Q: What does r²SCAN+rVV10 give for MnP-type NiSi?
A: The D(E) averaged from about 0.2 eV below to about 0.2 eV above EF is 0.230 states/eV per atom.

Q: What does r²SCAN+SOC give for YIn3 (Pm-3m) (at 10 GPa)?
A: The D(E) averaged from about 0.2 eV below to about 0.2 eV above EF is 0.420 states/eV per atom.